First-principles data

When Ca₂Cu₂Ga [Immm] (r2SCAN-optimized geometry with lattice parameters a < b < c) is calculated with r²SCAN + spin-orbit coupling, the ballistic conductance per unit area across the (111) plane is 0.538 ×10¹⁵ S/m².
When CH₃C(CH₂)NC* dissociation to CH₃C(CH)NC* + H* on the NiSi(111) surface exposing both Ni and Si is calculated with rev-vdW-DF2 (remark: the barrier may be far too high, as the path may not begin at the reactant's lowest pose), the r(C···H) of the scissile bond in the transition structure is 1.72 Å, the transition-state imaginary-mode wavenumber with immobile slab atoms, sign dropped is 949 1/cm, the Bader charge on the adsorbate in the transition state (net) is -2.51 e and the change in forward activation energy on including zero-point energy is -0.15 eV.
When the gas-phase dissociative ionization e⁻ + AsH2(OiPr) → AsH(OiPr)⁺ + H + 2 e⁻ is calculated with CCSD(T)//ωB97X-D3(BJ) (remark: not checked against measurements), the minimum energy thermochemically required for the reaction at 0 K is 10.60 eV.
When anatase TiO2 with 4 Al for Ti and 2 O vacancies in 16 formula units (lowest arrangement found, stress-free, space group P-1, the ideal anatase cell's axes a ≤ b, single domain at 0 K and fixed strain) is calculated with r²SCAN+rVV10 with PBEsol's Born charges and ε∞ (remark: this method missed its lab check; a lower form of the anatase cell exists), the lowest principal value of the static dielectric constant κ is 15.3, the middle eigenvalue of the static dielectric tensor is 17.4 and the largest principal component of the total (electronic + ionic) static dielectric tensor is 23.1.
We ran hybrid DFT (HSE06) on F on O's site in amorphous InGaZnO4 (at an O site originally bonded to Ga at 1.88 Å, Zn at 2.06 Å, Ga at 2.15 Å, In at 2.18 Å) (remark: a learned potential made the glass; not checked against measurements; one site in one model; may include the glass's own relaxation; in a larger cell the conduction band may take its electrons) and found that its (+1/-1) charge transition level below the CBM is -1.08 eV.
We ran PBEsol (partly with r²SCAN force constants) + T-matrix and Boltzmann transport on an Au dopant on a C site in 4H-SiC (4H phase, 1×10²⁰ cm⁻³ defects on C h sites, charge state +1, without free-carrier scattering, orientationally averaged) (remark: the same calculation in r2SCAN missed its lab check on dopants that give free carriers; the defect's scattering is probably a little low; from a small supercell, whose images affect the defect strongly) and found that its phonon thermal conductivity at 300 K with defect-induced force-constant changes but no mass difference is 118 W m⁻¹ K⁻¹.
When the gas-phase dissociative ionization e⁻ + AsH2Et → AsH2⁺ + C2H5 + 2 e⁻ is calculated with ωB97M-V//ωB97X-D3(BJ) (remark: not checked against measurements), the minimum energy thermochemically required for the reaction at 0 K is 11.85 eV.
When the reaction [C6H5N]H* + Hf(NMe2)4 → [C6H5N]Hf(NMe2)3* + HNMe2 (Hf(NMe2)4 = tetrakis(dimethylamido)hafnium) at a full inhibitor layer of aniline (bound by aniline + OH* → C6H6N* + H2O; 4.2 per nm²) on amorphous HfO₂ with 6.7 OH/nm² (1.19 nm² periodic slab model) is calculated with HSE06-D3(BJ)//r²SCAN+rVV10 (remark: not checked against measurements; a higher saddle may lie on the way; an unconfirmed saddle; one patch of a glass that a learned potential made), the transition-state energy relative to the separated reactants is 1.14 eV and the ΔE‡ (from the adsorbed state) is 1.94 eV.
We ran scalar-relativistic PBE0 on the Mo + Tl system (two neutral atoms in free space) (lowest state found, E(AB) − E(A) − E(B)) (remark: not checked against measurements; lacks spin-orbit coupling, which matters here) and found that its interaction energy at a separation of 1.1 Å is 182.8 eV, its interaction energy at a separation of 1.2 Å is 121.0 eV, its interaction energy at a separation of 1.3 Å is 81.68 eV, its interaction energy at a separation of 1.4 Å is 55.68 eV, its interaction energy at a separation of 1.5 Å is 37.70 eV and its interaction energy at a separation of 1.6 Å is 25.27 eV.
When an O atom (bonded to 1 In, 1 Ga and 1 Zn; 3.31 Å from the defect) at an O vacancy (charge 0; the missing O was bonded to 3 In and 1 Ga; nearest metals Ga at 1.7 Å, In at 2.2 Å, In at 2.5 Å, In at 2.6 Å and Zn at 3.1 Å) in amorphous In-Ga-Zn oxide (In:Ga:Zn = 1:3:2) is calculated with HSE06 on r²SCAN geometries (remark: such values missed their lab check; a learned potential made the glass), the electric quadrupole coupling constant C_Q of the O-17 nucleus is 5.91 MHz.
When the band of the O-H stretch of OH bonded to two Al (the lower in wavenumber of 2 such; one mode per cell) at the reacting site before the step O-H* + SiMe3Cl → O-SiMe3* + HCl on hydroxylated α-Al₂O₃(0001) (15.3 bridging OH/nm²) (slab model with a cell area of 1.4 nm²) is calculated with rev-vdW-DF2, the bond length averaged over the stretching bonds is 0.972 Å.
When the gas-phase dissociation BH(OMe) → BH + OCH3 is calculated with B2GP-PLYP-D3(BJ)//ωB97X-D3(BJ) (remark: not checked against measurements), the dissociation energy at 0 K is 5.20 eV.
We ran RPBE//rev-vdW-DF2 on the reaction N2* → 2 N* on Mo(110) precovered with 12.5 NH per nm² (1.12 nm² cell) (remark: not checked against measurements) and found that its ΔE of reaction with adsorbates at infinite separation is -1.12 eV.
We ran r²SCAN+rVV10 on the band of the Si-H stretch of SiH bonded to three Si (mixed with the Ge-H stretch of GeH3 bonded to Si; 2 modes per cell) at the reacting site before the step GeH3* → GeH* + H2(g) (at two bonded surface atoms (Si-GeH3 and Si-H)) on otherwise hydrogen-terminated Si(110) surface (slab model with a cell area of 1.3 nm²) and found that its harmonic vibrational frequency of the band's lowest mode is 2155 1/cm and its ω_harm (highest mode of the band) is 2163 1/cm.
When non-polar orthorhombic (Pbcn) HfO2 with Sc on 6.25% of the cation sites and compensating vacancies on 1.56% of the O sites (clamped to the polar phase's (001) plane at -3% biaxial strain, in its own lowest orientation, one quasi-random Hf30Sc2O63 cell) is calculated with HSE06 on r²SCAN+rVV10 geometries (remark: not checked against measurements), the energy difference from the polar Pca2_1 film, E − E_film(Pca2_1) is -52.6 meV per formula unit.
When the K + Pd system (two neutral atoms in free space) (lowest state found, E(AB) − E(A) − E(B)) is calculated with scalar-relativistic PBE0 (remark: not checked against measurements), the interaction energy at a separation of 0.25 Å is 9166.6 eV, the interaction energy at a separation of 0.3 Å is 6114.7 eV, the interaction energy at a separation of 0.35 Å is 4165.3 eV, the interaction energy at a separation of 0.4 Å is 2903.2 eV, the interaction energy at a separation of 0.45 Å is 2092.5 eV and the interaction energy at a separation of 0.5 Å is 1547.2 eV.